Cu6Zn6Sn in Immm / DFT-r2SCAN / N(EF) 0.22 per eV per atom
monoclinic BeSiAsP in Cc / r2SCAN shifted to the HSE06 gap / refractive index nearly perpendicular to (100) at a wavelength of 589 nm 3.21 / refractive index nb at 589 nm 3.24 / refractive index at 8° from [001] at a wavelength of 589 nm 3.26
HfFe4P12 in Im-3 / DFT-r2SCAN / interband transition threshold 0.82 eV / solar absorptance of an opaque sample 52 % / T_vis of a 10 nm film 25 % / absorptive part ε2 of the interband dielectric function averaged from 800 to 2500 nm 12
hexagonal EuPdIn in P-62m / DFT-r2SCAN / europium electric field gradient (Vzz) -4.55 ×10²¹ V/m² / electric field gradient asymmetry η at the europium nucleus 0.90 / Eu quadrupolar coupling magnitude 99.4 MHz / highest NQR transition frequency for Eu 26.7 MHz / indium electric field gradient (Vzz) 0.45 ×10²¹ V/m² / electric field gradient asymmetry η at the indium nucleus 0.10
C6H13N3O2S in P-1 / r2SCAN+rVV10 / electron effective mass me* at 19° to [10−1] 16 mₑ / electron effective mass me* at 21° to [1−11] 27 mₑ
tetragonal Ti5GeSb2 in I4/mcm / DFT-r2SCAN / Sb quadrupolar coupling magnitude 174 MHz / highest NQR transition frequency for Sb 48.2 MHz
SrIrF6·2H2O in P21/c / r2SCAN shifted to the HSE06 gap / calculated absorption onset relative to the band gap 0.08 eV / optical absorption edge at 10 μm⁻¹ (direct transitions only) 5.91 eV / direct absorption coefficient at 589 nm 0.00 per μm / ideal PCE at 0.5 μm absorber thickness (direct transitions only) 4.9 %
SrLaAsSe in R3m / r2SCAN+rVV10 / modulus of elasticity in shear 35.6 GPa / modulus of elasticity in tension 87.9 GPa / Poisson ratio 0.24 / theoretical density 5.23 g/cm³ / bulk modulus −V(∂P/∂V) 55.5 GPa / AU 0.55
orthorhombic TaIrSe4 in Pmn2_1 / r2SCAN+SOC / spin-orbit-induced spin splitting in the valence band 7 meV / spin-splitting parameter α of the valence band 0.16 eV Å / spin-orbit-induced spin splitting in the conduction band 17 meV / CB spin-splitting coefficient α 0.24 eV Å
tetragonal VNi15Ge4 in P4/mmm / DFT-r2SCAN / volume 11 A^3/atom
hexagonal NdZnIn in P6_3/mmc / DFT-r2SCAN / average Bader volume of Nd 22.4 Å³ / average Bader volume of Zn 21.3 Å³ / average Bader volume of In 29.6 Å³
tetragonal La2Pd3PtSi4 in P-4m2 / DFT-r2SCAN / La 5d orbital occupancy per atom 2.2 / barycentre of the filled part of the La 5d band referenced to the Fermi energy -2.71 eV / La 4f orbital occupancy per atom 0.2 / barycentre of the filled part of the La 4f band referenced to the Fermi energy -2.19 eV / Pd 4d orbital occupancy per atom 9.2 / barycentre of the filled part of the Pd 4d band referenced to the Fermi energy -4.09 eV
tetragonal CaLa5 in P4/mmm / DFT-r2SCAN / theoretical density 5.16 g/cm³
Li2BaTcCl8 in P-1 / DFT-HSE06 / calculated smallest valence-to-conduction band separation at the same k-point 3.02 eV
KY2CuS4 in Cmcm / GW (G₀W₀@r2SCAN) / VBM quasiparticle weight Z 0.72 / CBM quasiparticle weight Z 0.79
monoclinic MnVS4 in C2/m / r2SCAN+rVV10 / reflectance dip wavelength 400 nm / minimum reflectance of the dip 33 %